First-principles data

Cc Cu2SiS3(010) on P-3m1 Ba3MgNb2O9(11-20) was studied in r2SCAN+rVV10 with HSE06 band edges, where its E_v(film) - E_v(substrate) equals 3.16 eV and its E_c(film) - E_c(substrate) equals 1.41 eV. SrGe/Ge(111) was studied in r2SCAN with HSE06 band edges, where its Schottky barrier height for electrons equals 0.74 eV and its Schottky barrier height for holes equals -0.09 eV.